Computed values

- InGaZnO4 quenched into the amorphous state at 270 K ps⁻¹, O atom (neighbours Ga at 1.84 Å (which has 4 O), Zn at 1.99 Å (4 O), Zn at 2.04 Å (4 O); 1.84 Å from the defect) at an O vacancy holding one H (charge +1; as H on metal; the missing O was bonded to 1 In and 2 Zn; nearest metals Zn at 1.8 Å, In at 2.2 Å, Zn at 2.3 Å, In at 2.8 Å and Ga at 3.1 Å): r2SCAN (remark: such values missed their lab check; a learned potential made the glass; includes a lasting rearrangement of the glass; the sign means little, as η is near 1) nuclear quadrupole coupling constant C_Q of ¹⁷O 2.69 MHz, quadrupole asymmetry parameter η 0.92